DFT results

## wurtzite zinc oxide (space group P6$_3$mc), substitutional iron on the zinc site (Fe$_\text{Zn}$), charge +1, spin 5/2, about C3v symmetry, nucleus: Zn with 4 O at 1.95 to 2.03 Å, 3.26 Å from the atom with the most spin, mean of 9 alike
PBEsol on HSE06 geometries results
C$_Q$(⁶⁷Zn): 11.1 MHz
spin-up minus spin-down electron count in the atom's Voronoi cell: 0.011 electrons

## IGZO (space group P2/m), zinc vacancy (V$_\text{Zn}$), Ga and Zn ordered in rows, charge -1, spin 1/2, about Cs symmetry, nucleus: Zn with 4 O at 1.96 to 2.02 Å, 4.39 Å from the atom with the most spin
HSE06 results
remark: this charge is never the stable one
C$_Q$(⁶⁷Zn): 6.34 MHz
η$_Q$: 0.19
spin-up minus spin-down electron count in the atom's Voronoi cell: 0.002 electrons
site-projected net spin of s character (PAW sphere): -0.001 electrons
d-orbital spin population in the atom's PAW sphere: 0.002 electrons